Calculated properties

When PrAlO3 in R-3c is calculated with optB88-vdW, the rigidity modulus μ of the isotropic aggregate is 118 GPa, the E (polycrystalline average) is 294 GPa, the ν (polycrystalline) is 0.246, the single-crystal elastic constant C11 is 352 GPa, the single-crystal elastic constant C12 is 128 GPa and the single-crystal elastic constant C13 is 93.8 GPa.